First-principles data

Q: What does PBEsol+DMFT give for orthorhombic VNbO4 in Pmma?
A: The largest long-lived d-shell local moment in the paramagnetic state is 1.878 μB and the largest instantaneous d-shell magnetic moment is 2.156 μB.

Task: estimate the PBEsol+DMFT result for orthorhombic Nb2RhAu2 in Immm.
Answer: largest long-lived d-shell local moment in the paramagnetic state 0.171 μB, largest instantaneous d-shell magnetic moment 1.750 μB and m*/m_band 1.131